Ba2SrIn2As4 [C2/m]
functional: PBEsol
bulk modulus: 41 GPa

Mg3Te2Se [Immm]
functional: PET-OMat-S (machine-learned potential)
bulk modulus: 49 GPa

Pb2SSe [Cm]
functional: MACE-MPA-0 (machine-learned potential)
bulk modulus: 41 GPa

YScTi2O7 [C2]
functional: SevenNet-0 (machine-learned potential)
bulk modulus: 122 GPa

SrTl2AsP [P1]
functional: PET-OMAD-S (machine-learned potential)
bulk modulus: 42 GPa

Cs2KRbMg2Cd2Sb4 [Fmm2]
functional: BEEF-vdW
bulk modulus: 17 GPa

MnFeCo4Pd2Ni8 [Fmmm]
functional: MACE-MPA-0 (machine-learned potential)
bulk modulus: 187 GPa

CsSrCaO6I [R3]
functional: PBEsol
bulk modulus: 70 GPa

Nb6Mo [C2/m]
functional: PBEsol
bulk modulus: 193 GPa

BaRh3Zn2 [P6/mmm]
functional: PET-OMat-S (machine-learned potential)
bulk modulus: 104 GPa

Hf2PtSi2 [P4/mbm]
functional: PET-OMat-S (machine-learned potential)
bulk modulus: 163 GPa

SrV3O8 [C2/m]
functional: PBEsol
bulk modulus: 63 GPa

BaPd3Ga4 [P4/mmm]
functional: PBEsol
bulk modulus: 85 GPa

Mg5Cu4Zn [P4/mmm]
functional: MACE-MPA-0 (machine-learned potential)
bulk modulus: 60 GPa

SbAsP6 [R3]
functional: PET-OMat-S (machine-learned potential)
bulk modulus: 32 GPa

CuIrS2 [P2/m]
functional: MACE-MPA-0 (machine-learned potential)
bulk modulus: 107 GPa

Sc2TiNbGe2 [P-4m2]
functional: PET-OMAD-S (machine-learned potential)
bulk modulus: 97 GPa

ScFeSi [P4/nmm]
functional: PBEsol
bulk modulus: 124 GPa

CsHgInCl6 [P312]
functional: PBEsol
bulk modulus: 16 GPa

Zr4Pt2NiPd [Pm]
functional: r2SCAN
bulk modulus: 161 GPa

ZnSiSbAs [I212121]
functional: PET-OMAD-S (machine-learned potential)
bulk modulus: 61 GPa

Hf3Ta4TiSi4 [Amm2]
functional: PBEsol
bulk modulus: 184 GPa

Rb2Cd2OSeS [P-1]
functional: MACE-MPA-0 (machine-learned potential)
bulk modulus: 22 GPa

Sr4S3 [R-3m]
functional: PET-MAD-S 1.6 (machine-learned potential)
bulk modulus: 37 GPa